In3Rh6SbS4 (space group P2/m, monoclinic) by HSE06 hybrid DFT → formation energy -0.72 eV/atom
CuAl (space group Pmma), (011) surface by r2SCAN meta-GGA → work function 4.38 eV
TlIn(BO3)2 (space group R32) by HSE06 hybrid DFT → volume 10.9 Å³/atom
rhodium vanadate (space group I41md, tetragonal) by r2SCAN+U → calculated least direct gap 0.42 eV
Cr5S8 (space group C2/m) by r2SCAN meta-GGA (remark: the magnetic order is undecided) → net magnetic moment 1.08 μB/atom
Zr16Cu15N16S16 (space group R3m, rhombohedral) by r2SCAN meta-GGA → net magnetic moment 0.00 μB/atom
Zn3Ge2Se4S3 (space group C2221, orthorhombic), (510) surface plane by r2SCAN meta-GGA → surface energy 0.50 J/m2
GaLuBaO2Se2 (space group Pnma, orthorhombic) by an estimate of Ce³⁺'s light (r2SCAN+U ΔSCF and a learned potential's force constants) → estimated Stokes shift of Ce³⁺ 0.35 eV, estimated width of each of Ce³⁺'s two emission bands at 300 K 249 meV